Simulation summary

* yttrium(III) phosphide in Fm$\bar{3}$m: PBEsol Voigt–Reuss–Hill shear modulus 62.63 GPa, VRH-averaged elastic modulus E 152.9 GPa, elastic stiffness constant C$_{11}$ 220.3 GPa, elastic stiffness constant C$_{12}$ 26.96 GPa, elastic stiffness constant C$_{44}$ 46.51 GPa, ω$_{max}$(Γ) of the simulation cell 288.4 cm^-1